DFT results

Within PBEsol, the P_Ga⁰ defect in Al₂GaInP₄ (space group R3m) (pure-element reservoirs, 32-atom supercell) (remark: doubtful) is found to have an E_form of 2.27 eV. CdMg₅SeTe₅ (space group Cm) was studied in MACE-MPA-0+D3(BJ) (machine-learned potential), where its G_VRH equals 12.08 GPa, its Young's modulus (Voigt–Reuss–Hill average) equals 32.96 GPa, its highest Γ-point phonon frequency of the simulation cell equals 275.5 cm-1 and its mixing enthalpy with respect to Cm Cd₆SeTe₅ and Cm Mg₆SeTe₅ equals 6.455 meV/atom. The (010) surface of Mg3ZnO4 (space group C2/m) (7.6 Å film) was studied in PBE, where its ionization potential (IP) equals 4.65 eV. V₂NbTaO₁₀ (space group Pm) was studied in HSEsol, where its calculated band gap equals 2.18 eV. a Ga₂NbSc(1 1 0) slab (space group P4/mmm) (film 4.1 angstroms in thickness) was studied in PW91 (remark: doubtful: it includes the strain energy of another functional's geometry), where its surface formation energy equals 1.11 J/m^2. The Alᵢ⁰ defect in B3 AlP (supercell of 32 atoms) was studied in PBE (remark: doubtful: the moment doesn't fit the electron count, so bands are partly filled on this k-mesh), where its calculated largest energy gap near the Fermi level equals 1.376 eV and its calculated occupied-unoccupied gap equals 0.000 eV. In the lab, undoped AlP (adamantine, F-43m) shows a band gap of 2.41 eV (300 K). BiSbP₂O₈ (space group Pm) was studied in r2SCAN+D4, where its harmonic average of the effective mass of holes over crystal directions equals 0.874 m_e. an Al₂GaAs₃(112̄0) slab (space group P3m1) (film 10.1 angstroms in thickness) was studied in LDA, where its electron affinity equals 4.63 eV.